First-principles data

Within DFT-PBEsol, hexagonal Ag1 Au1 In4 [P-6m2, #187] (superlattice with 3/3 periodicity) is found to have a mean atomic volume of 22 Å³/atom.
tetragonal Al1 Cu2 Ga1 N2 Sr2 [P4mm, #99] (superlattice with 1/1 periodicity) was studied in DFT (r2SCAN), where its crystal density equals 5.156 g/cm³, its mean nearest-neighbor separation equals 2.182 Å, its cell length a equals 3.775 Å, its unit-cell edge length c equals 9.651 Å, its mean nearest-neighbour (NN) separation for gallium equals 1.830 Å and its mean nearest-neighbour (NN) separation for aluminum equals 1.783 Å.
orthorhombic Al1 Ga1 Mg1 Se4 [P222, #16] (superlattice with 3/3 periodicity) was studied in DFT-PBEsol, where its formation energy equals -0.8 eV per atom.
Ti2MgZnGa2 [P-6m2] (1 + 1 superlattice) was studied in DFT (LDA), where its formation energy equals -0.3 eV per atom.